Sc₃Co₅Sb₃ (scandium cobalt antimonide) (No. 44) | PBE | magnetic moment per atom: 0.28 μB/atom
Cu₃AgP₈ (copper silver phosphide) (No. 2) | HSE06 | magnetic moment per atom: 0.00 μB/atom
K₂MgSiS₄ (No. 82) | r²SCAN+rVV10 | magnetic moment per atom: 0.00 μB/atom
SrNi₃Ir₂Sb₃ (strontium nickel iridium antimonide) (No. 63) | r²SCAN | magnetic moment per atom: 0.00 μB/atom
BaFe₂Al₉ intermetallic (No. 191) | r²SCAN | magnetic moment per atom: 0.00 μB/atom
MnO (manganese oxide) (No. 61) | HSE06 | magnetic moment per atom: 0.00 μB/atom
CaPdF₆ (calcium palladium fluoride) (No. 225) | r²SCAN | magnetic moment per atom: 0.00 μB/atom
Ca₃Si₂B₁₂ (No. 65) | r²SCAN | magnetic moment per atom: 0.00 μB/atom